BEEF-vdW run on monoclinic Sn₂CdPbSe₄ [P2/m], (001) biaxial strain, ε = +1.6% (remark: without LO-TO splitting) finished: top optical phonon = 142 cm-1
MACE-MPA-0 (machine-learned potential) run on trigonal Zn₂CdCu₃S₆ [P3m1] (remark: without LO-TO splitting) finished: top optical phonon = 320 cm-1